Computed values

Ta2Pd (Fmmm), Nb substituting for Ta, 1 in 18
functional: HSE
electronic density of states near the Fermi level (within about 0.4 eV): 0.644 states/eV per atom

Co4Ni2Ru(100) slab (No. 107), 6.3 Å film
functional: BEEF-vdW
remark: doubtful: the cells may differ in a second way, such as a distortion that only some of them made, so their differences needn't come from the stated change
electronic density of states near the Fermi level (within about 0.2 eV): 1.280 states/eV per atom
spin polarization P close to the Fermi level: -49.80 %
maximum atom-resolved spin moment: 1.878 Bohr magnetons

ScAg3As2O7N (Cm), far pair
functional: optPBE-vdW
total spin magnetic moment of the cell: 2 Bohr magnetons
maximum atom-resolved spin moment: 0.490 Bohr magnetons

BaBr2H (No. 10)
functional: GGA-PBEsol
lattice parameter a: 5.360 angstrom
lattice constant b: 5.411 angstrom
unit cell dimension c: 7.632 angstrom

AsCdGeP (No. 9), selenium-on-phosphorus substitution (SeP), 1 in 8
functional: HSE
remark: doubtful: it includes the strain energy of another functional's geometry
energy of substitution: 0.50 eV

Co8MoTaTi2 (No. 25), vanadium-on-titanium substitution (next to 12 Co, 2 Ta and 2 Ti), 1 in 4
functional: r²SCAN
remark: doubtful
energy of substitution: 0.65 eV

molybdenum diphosphide (No. 36), tantalum-on-molybdenum substitution (TaMo), 1 in 12
functional: OFR2
remark: doubtful: it includes the strain energy of another functional's geometry
energy of substitution: -0.15 eV

Ag4CoFeSc6 (No. 38)
functional: optB86b-vdW
remark: doubtful: it includes the strain energy of another functional's geometry
E_mix (ref. Sc3CoAg2 and Sc3FeAg2, both Cmmm): 0.190 meV/atom

Ti4Mo (P21/m), (010) surface, 4.4 Å film
functional: r²SCAN
surface energy per unit area: 1.90 J m⁻²

Ga2In2PSb3 (No. 156), neutral phosphorus vacancy defect (VP), 32-atom cell, from the pure elements
functional: r2SCAN+rVV10
formation energy E_f: 2.53 eV

Cd2S2Se3Zn3(100) slab (No. 44), 4.0 Å film
functional: PET-OMAD-S+D3(BJ) (machine-learned potential)
surface energy per unit area: 0.56 J m⁻²

Ga3InSe4, neutral indium vacancy defect (VIn) in a sheet, 32-atom cell
functional: LDA
remark: doubtful
total spin magnetic moment of the cell: 0.446 Bohr magnetons
maximum atom-resolved spin moment: 0.094 Bohr magnetons

BaCoO8Sr3Ti (No. 38)
functional: GGA-PBEsol
atomic volume: 13.2 Å³/atom

La2CuAl6Si4 (R-3m), Sr substituting for La, 1 in 8
functional: r²SCAN
electronic density of states near the Fermi level (within about 0.4 eV): 0.251 states/eV per atom

Ga2PoSe4(100) slab (No. 87), 11.3 Å film
functional: HSE
calculated lowest direct bandgap: 2.088 eV

Co3NiSe4S4 (C2/m)
functional: LDA
electronic density of states near the Fermi level (within about 0.4 eV): 0.678 states/eV per atom

O6Ta2Ti (No. 136), neutral tantalum-on-titanium antisite (TaTi), 36-atom cell
functional: HSE
electronic density of states near the Fermi level (within about 0.4 eV): 0.041 states/eV per atom
spin polarization P close to the Fermi level: -36.37 %
total spin magnetic moment of the cell: 1 Bohr magnetons
maximum atom-resolved spin moment: 0.766 Bohr magnetons

LaNi2Zn5(010) slab (No. 71), 7.2 Å film
functional: BLYP
workfunction: 2.78 eV

Ag2Al3CuW2 (No. 99), vanadium-on-tungsten substitution (next to 4 Ag, 4 Al and 4 Cu), 1 in 8
functional: r²SCAN
electronic density of states near the Fermi level (within about 0.4 eV): 0.533 states/eV per atom
spin polarization P close to the Fermi level: 0.12 %
total spin magnetic moment of the cell: 2.382 Bohr magnetons
maximum atom-resolved spin moment: 2.440 Bohr magnetons

FeSi2Ti2(010) slab (No. 12), 7.5 Å film
functional: r2SCAN+rVV10
electronic density of states near the Fermi level (within about 0.2 eV): 0.618 states/eV per atom
spin polarization P close to the Fermi level: -9.35 %
maximum atom-resolved spin moment: 2.457 Bohr magnetons

Ba2ZrTiO6 (P4mm), Bi substituting for Zr, 1 in 4
functional: r2SCAN+D3(BJ)
energy of substitution: 8.84 eV

BeMg3Po4 (No. 215)
functional: HSE
density ρ: 5.681 g/cm^3
average distance from each atom to its closest neighbor: 2.686 angstrom
lattice parameter a: 6.450 angstrom
mean bond length at the Be site for 4-fold coordination: 2.574 angstrom
mean bond length at the Mg site for 4-fold coordination: 2.873 angstrom

In2SnGeTe4 (P2/m), Bi substituting for Te (next to 2 Ge, 3 In and 1 Sn), 12.5% Bi
functional: GGA-PBEsol
electronic density of states near the Fermi level (within about 0.4 eV): 0.434 states/eV per atom

CGaMo2 (No. 160)
functional: r²SCAN
formation enthalpy: -0.15 eV per atom